Computed values

When an extra Mg atom in amorphous SiO2 (mean over cells' lowest sites) is calculated with PBEsol on r2SCAN geometries (remark: not checked against measurements; a learned potential made the glass), the (2+/0) CTL above the VBM is 3.06 eV.
We ran HSE on a Ti interstitial in B-Ta2O5 (remark: a lower state may be missing; less sure for a partly filled d or f shell; the host's gap is unsure; this method missed its lab check) and found that its (4+/3+) CTL above the VBM is 3.38 eV and its (4+/3+) CTL below the CBM is 1.38 eV.
When a Pt interstitial in orthorhombic ZrO2 (Pca21) is calculated with DD-RSH-CAM (remark: a lower state may be missing; the guest may have taken a host atom's site; spin-orbit coupling matters here, and is left out; less sure for a partly filled d or f shell; this method missed its lab check), the (0/2-) CTL above the VBM is 4.50 eV and the (0/2-) CTL below the CBM is 1.97 eV.
When a Mo-for-C substitution in 4H-SiC (P63mc) (at the 2b Wyckoff position with 4 Si nearest neighbours, average distance 1.88 Å) is calculated with r2SCAN with HSE06 band edges (remark: less sure for a partly filled d or f shell; an unsure finite-size correction; the host's gap may be too narrow), the (3+/2+) CTL above the VBM is 0.59 eV and the (3+/2+) CTL below the CBM is 2.55 eV.
We ran PBEsol on r2SCAN geometries on an interstitial Ga atom in fluorinated silicate glass (SiOF) containing 7% F (mean over the most stable site of each cell) (remark: not checked against measurements; the glass is a bond-switching model; inside a band) and found that its (3+/+) CTL above the VBM is -0.26 eV.
We ran DD-PBE0 on r2SCAN geometries on one additional Al atom in an amorphous borosilicate network with four B atoms per 15 Si atoms (mean over the most stable site of each cell) (remark: not checked against measurements; the glass is a bond-switching model) and found that its (3+/+) CTL above the VBM is 4.27 eV and its (+/0) CTL above the VBM is 6.77 eV.
When a Mo interstitial in ferroelectric NbLiO3 (R3c) is calculated with G0W0@r2SCAN + r2SCAN relaxation energies (remark: a lower state may be missing; less sure for a partly filled d or f shell; an unsure finite-size correction; a charge may not be stable; the host's gap is unsure; the guest may have taken a host atom's site; not converged with the cell's size; not checked against measurements), the (6+/5+) CTL above the VBM is 2.62 eV.
We ran DD-r2SCAN on a N-for-O substitution in monoclinic HfO2 (O site, CN = 3 (Hf), d_avg = 2.08 Å, M = 1 μB (q = +4), 0 μB (q = +3), metastable at q = +4) (remark: it has rearranged away from the named sites; one charge is never the lowest (negative U)) and found that its (4+/3+) CTL above the VBM is 1.62 eV and its (4+/3+) CTL below the CBM is 4.96 eV.
When a Cd substitutional in cubic C (Fd-3m) is calculated with r2SCAN with HSE06 band edges (remark: a charge may not be stable; the host's gap may be too narrow), the (2+/+) CTL above the VBM is 0.13 eV and the (2+/+) CTL below the CBM is 5.17 eV.
We ran HSE on Hf on Mo's site in 3R-MoS2 (R3m) (remark: spin-orbit coupling matters here, and is left out; less sure for a partly filled d or f shell) and found that its (-/2-) CTL above the VBM is 0.55 eV and its (-/2-) CTL below the CBM is 0.79 eV.
When a C interstitial in 2H-WS2 is calculated with DD-RSH-CAM (remark: a lower state may be missing; this method missed its lab check), the (0/-) CTL above the VBM is 0.72 eV, the (0/-) CTL below the CBM is 0.90 eV, the (-/2-) CTL above the VBM is 1.22 eV and the (-/2-) CTL below the CBM is 0.40 eV.
We ran r2SCAN+rVV10 on C_S substitutional impurity in free-standing monolayer GeS with a puckered honeycomb lattice (remark: such values missed their lab check) and found that its (-/2-) CTL above the VBM is 2.27 eV, its (-/2-) CTL below the CBM is -0.29 eV and its defect level ε(-1/-2) with respect to the vacuum level is -3.07 eV.
We ran HSE on interstitial Au in 2H-WSe2 (P63/mmc) (remark: a lower state may be missing; spin-orbit coupling matters here, and is left out; less sure for a partly filled d or f shell; a charge may not be stable; this method missed its lab check) and found that its (+/0) CTL above the VBM is 1.21 eV, its (+/0) CTL below the CBM is 0.30 eV, its (0/-) CTL above the VBM is 1.28 eV and its (0/-) CTL below the CBM is 0.23 eV.
When S on F's site in rutile MgF2 (P42/mnm) is calculated with G0W0@r2SCAN + r2SCAN relaxation energies (remark: the host's gap may be too narrow; not converged with the cell's size; not checked against measurements), the (0/-) CTL above the VBM is 7.63 eV.
We ran DD-RSH-CAM on a Ta-for-Ge substitution in zinc blende GeSi (remark: spin-orbit coupling matters here, and is left out; less sure for a partly filled d or f shell) and found that its (0/-) CTL above the VBM is 0.50 eV and its (0/-) CTL below the CBM is 0.51 eV.
When the Mn-vacancy pair (Mn(Ga)–V(Ga)) in GaN (total magnetization (μB): 3 for q = -2, 4 for q = -3) is calculated with HSE, the (2-/3-) CTL above the VBM is 2.32 eV and the (2-/3-) CTL below the CBM is 0.89 eV.